Computed values

With HSE06 + spin-orbit coupling, we obtain for the Ga0.4375In0.5625As–InP0.5625As0.4375 heterointerface on InAs(001) an electron barrier from the first layer into the second of 0.195 eV, a hole barrier from the first layer into the second of 0.284 eV, a calculated first layer's gap of 0.208 eV and a calculated second layer's gap of 0.687 eV.